Calculated properties

HF(ads) → F(ads) + H(ads) on Ir(211) with 14.6 F atoms per nm² preadsorbed, simulation cell of 1.09 nm² in the surface plane by harmonic transition-state theory on rev-vdW-DF2 (remark: this method missed its lab check on clean surfaces' barriers; the layer has a lower arrangement that the search missed; the layer rearranges into a higher form than its reference, and a lower one may exist; only an estimate, as no saddle converged) → log10 of the reaction probability per collision from the gas (300 °C, if the layer doesn't block it) -14.0
gas-phase oxidative addition Rh(Me-amd)(CO)2 + H2 → RhH2(Me-amd)(CO)2, Me-amd: N,N'-dimethylacetamidinate by PW6B95-D3(BJ)//ωB97X-D3(BJ) (remark: the same calculation in ωB97M-V missed its lab check on activation energies) → activation enthalpy at 298 K (from separated reactants, singlet path) 87.1 kJ/mol
aqueous conversion of [Hf(HO2)(O2)(OH)3(H2O)]²⁻ (distorted pentagonal bipyramidal, singlet, ligand bound by 3 O, protonated at O) to [Hf(HO2)2(OH)4]²⁻ (octahedral, singlet, ligand bound by 2 O, protonated at O ×2), balanced by liquid water; ligand, in any protonation state: peroxide by ωB97M-V/SMD//B3LYP-D4 with no outer waters (remark: not checked against measurements) → standard Gibbs energy change at 25 °C 1.4 kJ/mol
anatase-phase TiO₂ in which tin replaces 5 of the titanium atoms in 8 formula units, one SQS realization, zero-stress geometry, s.g. P2 by GGA-PBEsol (remark: not checked against measurements) → lowest zone-center optical phonon (24-atom cell, no LO-TO splitting) 52 cm-1, highest zone-center optical phonon (24-atom cell, no LO-TO splitting) 775 cm-1
AlMe3 adsorbed on GaN(10-10), with one F on each top Ga and one H on each top N, coverage 1.01 per nm², reacted: split into AlC2H6F (with F from the surface, on F) and CH3 (on Ga), 1 Al-C bond opened by r2SCAN+rVV10 (remark: not checked against measurements; counts from the monomer, though the vapour can be largely dimers; other products may be lower) → reactive adsorption energy from the gas (negative if exothermic) -2.74 eV
gas-phase reaction ReO3Me → ReO2Me + O by a collision-limit estimate on ωB97M(2)//PBE0-D3(BJ) (remark: not checked against measurements; a ground state's spin is unsure) → log10 of an upper bound on the high-pressure rate constant in s⁻¹ (200 °C) -52.5, log10 of an upper bound on the high-pressure rate constant in s⁻¹ (300 °C) -40.2, log10 of an upper bound on the high-pressure rate constant in s⁻¹ (400 °C) -31.6
the reaction AlBr* + H* → Al* + HBr* on Al-terminated Al3Ta(110) by optB88-vdW//rev-vdW-DF2 (remark: the same calculation in rev-vdW-DF2 missed its lab check; the surface itself rearranges; only an estimate, as no saddle converged) → activation barrier from the separately adsorbed reactants 1.20 eV
isolated H⁰–Kr⁰ atom pair, collision: head-on, energy: CM frame, electronic state: lowest found by scalar-relativistic PBE0 (remark: not checked against measurements) → distance of closest approach (at 1 eV) 1.736 Å, distance of closest approach (at 3 eV) 1.355 Å, distance of closest approach (at 10 eV) 0.990 Å, distance of closest approach (at 30 eV) 0.735 Å, distance of closest approach (at 100 eV) 0.493 Å, distance of closest approach (at 300 eV) 0.3065 Å
an isolated pair of neutral He and Mn atoms, lowest electronic state found, the interaction energy over the bare nuclei's repulsion by scalar-relativistic r2SCAN (remark: not checked against measurements) → screening function (1.2 Å apart) 0.00947, screening function (1.3 Å apart) 0.00697, screening function (1.4 Å apart) 0.00529, screening function (1.5 Å apart) 0.00415, screening function (1.6 Å apart) 0.00337, screening function (1.8 Å apart) 0.00242
H₃O⁺-assisted cleavage of the Si–N bond of Si(NH₂)₃-NHSiF₃ (a Si3N4 model cluster) by HF in water, associative reaction path, 1 M etchant as a preformed complex, 3 added explicit waters by ωB97M-V/C-PCM//B3LYP-D4 (remark: this method missed its lab check; probably overstates the barrier, as another protonated group would leave first; ωB97M-V's Si-N barriers are far below those from measured etch rates) → Gibbs energy barrier at 25 °C (largest rise from the reactants or any minimum reached first) 93.8 kJ/mol, log10 of the Eyring rate per bond in s⁻¹ (25 °C, 1 mol/L of preassociated etchant) -3.6
TiO₂ (rutile, 12 f.u.) with Sc-for-Ti substitution (×3) and interstitial Sc (×1), space group P1, lowest-energy configuration sampled, fully relaxed at zero pressure, a ≤ b in the parent rutile frame by GGA-PBEsol (remark: the same calculation in r2SCAN+rVV10 missed its lab check; the rutile cell can't hold a distortion that may lower it; undoped rutile TiO2 comes out much too soft) → soft-mode frequency along a 88 cm-1, soft-mode frequency along b 200 cm-1, soft-mode frequency along c 72 cm-1, soft-mode share of the ionic permittivity along a 0.11, soft-mode share of the ionic permittivity along b 0.17, soft-mode share of the ionic permittivity along c 0.22
cubic Y2O3 [Ia-3], interstitial Ag by HSE (remark: the guest may have taken a host atom's site) → distance from the Ag atom to its nearest neighbour, O (charge -1) 2.24 Å
amorphous In-Ga-O with In:Ga = 1:2, O atom (bonded to 1 In and 2 Ga; 3.44 Å from the defect) (the lower in coupling of 2 such) at an O vacancy (charge +2; the missing O was bonded to 1 In and 2 Ga; nearest metals Ga at 1.7 Å, Ga at 1.9 Å, In at 2.2 Å, In at 3.2 Å and Ga at 3.5 Å) by HSE06 on r2SCAN geometries (remark: such values missed their lab check; a learned potential made the glass) → quadrupole coupling C_Q of ¹⁷O 5.11 MHz
Ru(EtCp)2 adsorbed on TiN(111), with a full layer of NH in the places of the next N, coverage 0.68 per nm², intact by r2SCAN+rVV10 (remark: not checked against measurements; an idealized termination) → adsorption energy (negative if bound) -0.93 eV
BaSb₂ [P2₁/m, No. 11], DFT-r2SCAN optimised structure, b0 < a0 < c0 by PBEsol + Boltzmann transport with a constant mean free path (remark: not checked against measurements; without dispersion, so weakly bound layers or chains may lie too far apart) → transverse orbital magnetoresistance Δρ/ρ (averaged over three axes, with field times mean free path at 100 T nm) 4.4 %, transverse orbital magnetoresistance Δρ/ρ (averaged over three axes, with field times mean free path at 1000 T nm) 120 %, longitudinal orbital magnetoresistance Δρ/ρ (averaged over three axes, with field times mean free path at 100 T nm) 1.5 %, longitudinal orbital magnetoresistance Δρ/ρ (averaged over three axes, with field times mean free path at 1000 T nm) 18 %
gas-phase reaction SeH(CF3) → SeH + CF3 by ωB97M(2)//PBE0-D3(BJ) → bond dissociation enthalpy at 298 K 272.4 kJ/mol